According to PBEsol on HSE06 geometries, Mn at the Al position in wurtzite AlN (P6<sub>3</sub>mc, #186) (charge +1, spin 3/2, about Cs symmetry, nucleus: Al with 4 N at 1.87 to 1.89 Å, 3.16 Å from the atom with the most spin, mean of 2 alike) has a quadrupole coupling eQVzz/h of ²⁷Al of -2.46 MHz and a net spin on the atom (in its Voronoi cell) of 0.017 electrons. At the DFT (PBEsol) level, P at the Se position paired with O at the Se position in 2H-WSe<sub>2</sub> (P6<sub>3</sub>/mmc, #194) (2H polytype, at the measured lattice, charge 0, C1 symmetry, local vibrational mode: the highest of 7) shows a harmonic wavenumber of 513 cm-1. At the DFT (r2SCAN) level, a Ga dangling bond (backed by three N) with Ge in place of the Ga near the interface of Si3N4 on the polar faces of Al0.25Ga0.75N (0.6 Å into the Al0.25Ga0.75N from interface 1, the metal face, (0001), of Al0.25Ga0.75N against Si3N4) (remark: one site in one model; the same calculation in HSE06 missed its lab check) shows a transition level above valence band of Al0.25Ga0.75N (+2/+1) of 0.71 eV and a transition level above valence band of Al0.25Ga0.75N (+1/0) of 1.11 eV. At the r²SCAN+rVV10 level, Ca-Si co-doped wurtzite GaN with 8.33% Ca and 8.33% Si on the cation sites ((0001) film, in-plane biaxial strain 0%, a single quasi-random Ga<sub>40</sub>Ca<sub>4</sub>Si<sub>4</sub>N<sub>48</sub> configuration, best (lowest) unconstrained path found for reversing P in 48 f.u.) shows a volume per cation site (at the transition state) of 23.40 Å³, a c/a ratio (at the transition state) of 1.647 and a theoretical band gap (at the transition state) of 2.00 eV. At the hybrid DFT (HSE06) level, an Al vacancy near the interface of Al2O3 on Al0.25Ga0.75N(0001) (0.8 Å into the Al0.25Ga0.75N from interface 1, the Ga face, (0001), of Al0.25Ga0.75N against Al2O3, at a site bonded to 3 N + 1 O) (remark: one site in one model; this method missed its lab check) shows a vertical level above valence band of Al0.25Ga0.75N (charge -1 to -2) of 2.56 eV, a relaxation energy after the vertical transition (charge -1 to -2) of 0.71 eV, a vertical level above valence band of Al0.25Ga0.75N (charge -2 to -1) of 1.18 eV, a relaxation energy after the vertical transition (charge -2 to -1) of 0.67 eV and a mass-weighted displacement ΔQ between the charge states (-1/-2) of 2.0 amu^½ Å. At the r²SCAN+rVV10 level, Sb2 cluster on Cu(100) (lowest-energy isomer identified, without surface reaction) (remark: this method missed its lab check) shows a binding energy per atom against isolated adatoms (positive if bound) of 0.06 eV, an energy to detach one atom as an isolated adatom of 0.12 eV and a binding energy per atom against free atoms (positive if bound) of 3.88 eV. At the ωB97M-V/C-PCM//B3LYP-D4 level, Ge–O scission by HF(aq) + H<sub>3</sub>O⁺(aq) in the Ge(OH)F<sub>2</sub>-OSiH<sub>3</sub> cluster representing the oxide of SiGe (associative route in 1 M pre-associated etchant with 3 extra explicit solvent waters) (remark: this method missed its lab check) shows a Gibbs energy of the product complex relative to the separated reactants (25 °C) of -16.8 kJ/mol. According to DFT (r2SCAN), a Ga atom (bonded to 4 O; 3.85 Å from the defect) at an O vacancy holding one H (charge -1; as H on metal; the missing O was bonded to 1 Ga and 3 Zn; nearest metals Zn at 1.6 Å, Zn at 2.2 Å, Zn at 2.2 Å, Ga at 2.3 Å and Zn at 3.3 Å) in amorphous gallium-zinc oxide (1:5 Ga:Zn) (remark: such values missed their lab check; a learned potential made the glass; it may ionize in a larger cell; metals trap two of the electrons, and in HSE06 such forms are almost never as stable as charge +1) has a quadrupole coupling C_Q of ⁷¹Ga of -7.9 MHz and a field-gradient asymmetry η of 0.74. According to r²SCAN+rVV10, one N atom on free-standing graphene with a six-carbon vacancy (one hexagon) functionalized with 6 H atoms, one per rim carbon (at the penetration transition state) (remark: bonds of the sheet break open) has a net spin moment of 1 μB. At the DFT (r2SCAN) level, an In atom (bonded to 6 O; to 5 O without the defect; 2.55 Å from the defect) at interstitial H (charge +1; as a hydroxyl; nearest metals Ga at 2.2 Å, In at 2.6 Å, In at 3.0 Å, Ga at 3.1 Å and In at 3.2 Å) in amorphous indium-gallium oxide (3:1 In:Ga) (remark: such values missed their lab check, which had only other elements; a learned potential made the glass) shows a quadrupole coupling C_Q of ¹¹⁵In of 156 MHz and a field-gradient asymmetry η of 0.52. At the optB88-vdW//rev-vdW-DF2 level, Cl ligand detachment on Al-terminated NiAl(100) (Al(CH<sub>3</sub>CH(CH<sub>2</sub>)CH<sub>3</sub>)Cl → Al(CH<sub>3</sub>CH(CH<sub>2</sub>)CH<sub>3</sub>) + Cl, all species adsorbed) (remark: this method puts whole depositions too far uphill) shows a reaction energy (each species adsorbed separately) of -0.54 eV. At the BEEF-vdW on rev-vdW-DF2 geometries level, an ordered monolayer of the phosphonic acid C10H6F17O3P (R-PO(OH)2 → RPO3* + H2, R = 1H,1H,2H,2H-perfluorodecyl) on bare Au(111) substrate (surface density 2.75 molecules per nm², 1 in each cell) (remark: this kind of calculation missed its lab check; such changes were mostly too negative; without the herringbone reconstruction) shows a change in work function on coating of 2.10 eV. According to LAK on r²SCAN geometries, a Ga atom (bonded to 4 O; 3.42 Å from the defect) at an O vacancy (charge +2; the missing O was bonded to 4 Ga; nearest metals Ga at 2.1 Å, Ga at 2.1 Å, Ga at 2.3 Å, Ga at 2.4 Å and Ga at 3.1 Å) in amorphous Ga2O3 (remark: such values missed their lab check; a learned potential made the glass) has a quadrupole coupling C_Q of ⁷¹Ga of 12.3 MHz. At the rev-vdW-DF2 level, the reaction Co(CH<sub>2</sub>CHCH<sub>2</sub>)(CO)<sub>3</sub>(g) + 6 H<sub>2</sub>O(g) → Co(s) + 3 CO<sub>2</sub>(g) + 3 CO(g) + 17/2 H<sub>2</sub>(g) (remark: this method missed its lab check, putting depositions too far uphill) shows an electronic reaction energy of 5.16 eV, a reaction free energy with each gas at 1 bar (200 °C) of -0.65 eV, a reaction free energy with each gas at 1 bar (300 °C) of -1.51 eV and a reaction free energy with each gas at 1 bar (400 °C) of -2.40 eV. At the r²SCAN ΔSCF on HSE06 geometries level, a Zn atom (bonded to 3 O at 1.91 to 1.97 Å and 1 F at 2.07 Å; bonded to the added F; 1.5 Å into the amorphous InGaZn4O7 from the interface) at an O vacancy with added F (charge +1; 0.3 Å into the amorphous Al2O3 from the interface) in a stack of bilayer of a-Al<sub>2</sub>O<sub>3</sub> on top of a-InGaZn<sub>4</sub>O<sub>7</sub> (remark: atoms' shifts narrowly missed their lab check; one small model of the interface) shows a core-level Zn 2p binding-energy shift (relative to the same atom without the defect) of 0.51 eV. At the r²SCAN+rVV10 level, an isolated slab with 3 metal-atom layers built from bulk non-polar Pbcn ZrO<sub>2</sub> in the (111) orientation (indices based on a 5.0 × 5.6 × 5.2 Å unit cell, bare surfaces) (remark: not checked against measurements; the Pbcn crystal isn't quite a minimum; it may have no barrier to the lower form; only metastable) shows a mean bond length of O bound to 2 cations (at the face with the lower vacuum level) of 2.02 Å, a mean Bader charge of O bound to 2 cations (at the face with the lower vacuum level) of -1.27 e, a mean bond length of O bound to 3 cations (at the face with the lower vacuum level) of 2.14 Å, a mean Bader charge of O bound to 3 cations (at the face with the lower vacuum level) of -1.33 e, a mean bond length of O bound to 4 cations (at the face with the lower vacuum level) of 2.28 Å and a mean Bader charge of O bound to 4 cations (at the face with the lower vacuum level) of -1.40 e. According to DD-r²SCAN, Ni on Al's site in rhombohedral LaAlO3 (R-3c) (in its lowest form at each charge) (remark: not checked against measurements) has a transition level above valence band (+1/0) of 1.55 eV. According to binary-encounter-Bethe (BEB) theory on G0W0 levels//ωB97X-D3(BJ), gaseous AlCl3(AsH3) (name: (arsine)trichloroaluminium) (remark: not checked against measurements) has a total electron-impact ionization cross section at 12 eV of 0.224 Å², a total electron-impact ionization cross section at 15 eV of 2.64 Å², a total electron-impact ionization cross section at 20 eV of 7.39 Å², a total electron-impact ionization cross section at 30 eV of 13.4 Å², a total electron-impact ionization cross section at 50 eV of 17.6 Å² and a total electron-impact ionization cross section at 70 eV of 18.0 Å². According to rev-vdW-DF2, the Si/Nb(110) penetration TS (Si coverage 1.6 nm⁻², path between the lowest-energy surface site and the lowest-energy site at 2.15–4.3 Å depth) (remark: the saddle leads to a state with a displaced host atom) has a height of Si above the clean surface's top atoms of -2.22 Å, a distance from Si to the nearest Nb of 2.32 Å and a Bader charge of Si of -0.78 e. According to r²SCAN with HSE06 band edges, H on As's site in luzonite Ga3AlAs4 (P-43m) (an ordered alloy, with the pure elements as reservoirs) (remark: not checked against measurements) has a formation energy with Fermi level in mid gap of 3.41 eV and a most stable charge with Fermi level in mid gap of 0.00 e. According to PBEsol ΔSCF on r²SCAN+rVV10 geometries, a surface Zn atom (bonded to 3 O; 1.4 Å below the adsorbate-free surface's top heavy atom) beside reacted SiH3(NiPr2) (split into C6H16NSi (on O) and H (on Zn)) on hydroxylated wurtzite ZnO(0001), with 5.6 bridging OH per nm² (coverage 0.92 per nm²) (remark: its lab check passed, but had no case like this; the slab has an unscreened polarization field; the slab's own field lowers the top's lines by roughly 0.2 eV against the substrate's; other products may be lower) has a core-level Zn 2p3/2 binding-energy shift (relative to the substrate's own line) of 0.78 eV. According to hybrid DFT (HSE06), the Al vacancy paired with La at the Al position in cubic AlAs (minimum-energy geometry along the jump path) (remark: not checked against measurements) has a lowest principal value of the elastic dipole (positive if it expands the crystal) (charge -3, Fermi level at the valence band top) of -4.2 eV, a middle principal value of the elastic dipole (positive if it expands the crystal) (charge -3, Fermi level at the valence band top) of 8.4 eV and a highest principal value of the elastic dipole (positive if it expands the crystal) (charge -3, Fermi level at the valence band top) of 9.8 eV. At the DD-RSH-CAM level, Ba at the Al position in Al<sub>4</sub>Sb<sub>3</sub>As (P-43m, #215) (ordered phase of the alloy) (remark: a charge may not be stable; this method missed its lab check) shows a highest stable charge of 1 e. At the DFT (r2SCAN) level, an O atom (bonded to 1 In, 2 Ga and 1 Zn; 3.02 Å from the defect) at interstitial H (charge +1; as a hydroxyl; nearest metals Ga at 2.4 Å, Ga at 2.5 Å, Ga at 2.6 Å, In at 2.8 Å and Zn at 2.8 Å) in amorphous In-Ga-Zn oxide (In:Ga:Zn = 2:3:1) (remark: not checked against measurements; a learned potential made the glass; without the cell's charged background, about 0.2 eV higher per unit of positive charge; with the core hole its sign may differ) shows an initial-state O 1s binding-energy shift (relative to its element's mean in the defect-free film) of 0.33 eV and an initial-state O 1s binding-energy shift (relative to the same atom without the defect) of -0.01 eV.